DFT results

With LDA, we obtain for LaFe2C2 (I4/mmm) a lowest zone-center optical phonon frequency (negative if imaginary) of 108.2 cm⁻¹. With MACE-MPA-0 (machine-learned potential), we obtain for L12 FePd3 (at 10 GPa) a lowest zone-center optical phonon frequency (negative if imaginary) of 148.9 cm⁻¹.